DFT results

crystal	system	theory	remark	D(E) averaged from about 0.2 eV below to about 0.2 eV above E_F [states/eV per atom]
IrPtGe4	(110) film, about 8 Å thick	TM	doubtful	0.440